Calculated properties

## slab of Pca2_1 Hf0.5Zr0.5O2(111) in contact on both sides with the (111) surface of short-circuited platinum electrodes, 6 cation planes thick, ordered alloy, fcc Pt strained to fit the film, abrupt single-domain model, polarization counted from cubic fluorite, with La in place of all the outermost cations and 1/2 O removed for each outermost cation at its top interface, polarized away from the top interface
RPBE on r2SCAN+rVV10 geometries results
remark: not checked against measurements
out-of-plane internal field E_int in the film (positive if parallel to the polarization): -6.5 MV/cm

## W/o-ZrO2/W stack in short circuit ((001)-oriented Pca2_1 film, (110)-oriented metal), 8 cation planes thick, bcc W strained to fit the film, abrupt single-domain model, polarization counted from cubic fluorite, with 1/2 F added for each outermost cation at its top interface, polarized toward the top interface
PBEsol on r2SCAN+rVV10 geometries results
remark: not checked against measurements
out-of-plane internal field E_int in the film (positive if parallel to the polarization): 0.9 MV/cm

## wurtzite Al0.75Sc0.25N(0001) thin-film capacitor with its top and bottom V(110) electrodes shorted together, 8 cation planes thick, ordered alloy with zigzag chains of the rarer cation, bcc V strained to fit the film, single domain
LDA on r2SCAN+rVV10 geometries results
remark: not checked against measurements; the electrode is strained by up to 5.3%; an interface reacted
out-of-plane internal field E_int in the film (positive if parallel to the polarization): 2.8 MV/cm

## Mo/o-ZrO2/Mo stack in short circuit ((001)-oriented Pca2_1 film, (110)-oriented metal), 8 cation planes thick, bcc Mo strained to fit the film, abrupt single-domain model, polarization counted from cubic fluorite, with 1/2 O added for each outermost cation at its top interface, polarized away from the top interface
TASK on r2SCAN+rVV10 geometries results
remark: not checked against measurements
out-of-plane internal field E_int in the film (positive if parallel to the polarization): 1.1 MV/cm

## wurtzite Al0.67Sc0.33N(0001) thin-film capacitor with its top and bottom Pt(111) electrodes shorted together, 8 cation planes thick, ordered alloy with zigzag chains of the rarer cation, fcc Pt strained to fit the film, abrupt single-domain model, with W in place of the metal of the electrode's first plane at its top interface, polarized away from the top interface
RPBE on r2SCAN+rVV10 geometries results
remark: not checked against measurements
out-of-plane internal field E_int in the film (positive if parallel to the polarization): 8.4 MV/cm

## a shorted capacitor of polar (Pca21) HfO2 (111) between V(111) electrodes, 6 cation planes thick, bcc V strained to fit the film, abrupt single-domain model, polarization counted from cubic fluorite
PBEsol on r2SCAN+rVV10 geometries results
remark: not checked against measurements; an electrode reconstructed
out-of-plane internal field E_int in the film (positive if parallel to the polarization): 1.0 MV/cm

## MFM capacitor at V = 0 (film: Pca21 Hf0.5Zr0.5O2 (001), both electrodes: TiN (111) with Ti termination), 8 cation planes thick, ordered alloy, rock-salt TiN strained to fit the film, abrupt single-domain model, polarization counted from cubic fluorite, with 1/2 N added for each outermost cation at its top interface, polarized toward the top interface
r2SCAN+rVV10 results
remark: not checked against measurements; a band edge is near the Fermi level in r2SCAN+rVV10, so carriers may spill into the film
out-of-plane internal field E_int in the film (positive if parallel to the polarization): -3.4 MV/cm

## wurtzite-phase Ga0.67Sc0.33N (0001) layer between two grounded B-terminated TiB2 (0001) contacts, 8 cation planes thick, ordered alloy with zigzag chains of the rarer cation, AlB2-type TiB2 strained to fit the film, single domain
PBEsol on r2SCAN+rVV10 geometries results
remark: not checked against measurements; the electrode is strained by up to 5.3%; an electrode reconstructed; an interface reacted
out-of-plane internal field E_int in the film (positive if parallel to the polarization): 4.7 MV/cm

## VN(001)/wz-Al0.67Sc0.33N(0001)/VN(001) stack in short circuit, 8 cation planes thick, ordered alloy with zigzag chains of the rarer cation, rock-salt VN strained to fit the film, abrupt single-domain model
RPBE on r2SCAN+rVV10 geometries results
remark: not checked against measurements; sensitive to spin
out-of-plane internal field E_int in the film (positive if parallel to the polarization): -4.1 MV/cm

## Ru/o-HfO2/Ru stack in short circuit ((111)-oriented Pca2_1 film, (0001)-oriented metal), 6 cation planes thick, hcp Ru strained to fit the film, abrupt single-domain model, polarization counted from cubic fluorite, with 1/2 O removed and 1/2 F added for each outermost cation at its top interface, polarized away from the top interface
r2SCAN+rVV10 results
remark: not checked against measurements
out-of-plane internal field E_int in the film (positive if parallel to the polarization): 3.3 MV/cm

## a shorted capacitor of polar (Pca21) ZrO2 (001) between Ti-ended TiN(111) electrodes, 8 cation planes thick, rock-salt TiN strained to fit the film, abrupt single-domain model, polarization counted from cubic fluorite, with 1/2 H added for each outermost cation at its top interface, polarized away from the top interface
RPBE on r2SCAN+rVV10 geometries results
remark: not checked against measurements; a band edge is near the Fermi level in r2SCAN+rVV10, so carriers may spill into the film
out-of-plane internal field E_int in the film (positive if parallel to the polarization): -2.2 MV/cm

## Pd(111)/Al0.67Sc0.33N(0001)/Pt(111) capacitor, listed top to bottom, with wurtzite Al0.67Sc0.33N, short-circuited, 8 cation planes thick, ordered alloy with zigzag chains of the rarer cation, fcc Pt and fcc Pd strained to fit the film, abrupt single-domain model, polarized toward the top interface
r2SCAN+rVV10 results
remark: not checked against measurements
out-of-plane internal field E_int in the film (positive if parallel to the polarization): -0.1 MV/cm

## a shorted capacitor of wurtzite Ga0.67Sc0.33N (0001) between Ni-ended NiAl(001) electrodes, 8 cation planes thick, ordered alloy with zigzag chains of the rarer cation, CsCl-type NiAl strained to fit the film, abrupt single-domain model
LDA on r2SCAN+rVV10 geometries results
remark: not checked against measurements
out-of-plane internal field E_int in the film (positive if parallel to the polarization): -2.2 MV/cm

## short-circuited metal-ferroelectric-metal capacitor with (001)-oriented Pca21 Hf0.5Zr0.5O2 and RuAl(110) electrodes, 8 cation planes thick, ordered alloy, CsCl-type RuAl strained to fit the film, abrupt single-domain model, polarization counted from cubic fluorite, with 1 O removed for each outermost cation at its top interface, polarized toward the top interface
r2SCAN+rVV10 results
remark: not checked against measurements
out-of-plane internal field E_int in the film (positive if parallel to the polarization): -6.1 MV/cm

## a shorted capacitor of polar (Pca21) Hf0.5Zr0.5O2 (001) between W(110) electrodes, 8 cation planes thick, ordered alloy, bcc W strained to fit the film, abrupt single-domain model, polarization counted from cubic fluorite, with Nb in place of all the outermost cations and 1/2 O added for each outermost cation at its top interface, polarized away from the top interface
r2SCAN+rVV10 results
remark: not checked against measurements
out-of-plane internal field E_int in the film (positive if parallel to the polarization): 1.8 MV/cm

## wurtzite-phase ZnO (0001) layer between two grounded N-terminated ZrN (111) contacts, 8 cation planes thick, rock-salt ZrN strained to fit the film, abrupt single-domain model
PBEsol on r2SCAN+rVV10 geometries results
remark: not checked against measurements; carriers spilled into the film in r2SCAN+rVV10, so barriers and fields reflect a pinned band edge, not the interface
out-of-plane internal field E_int in the film (positive if parallel to the polarization): -6.5 MV/cm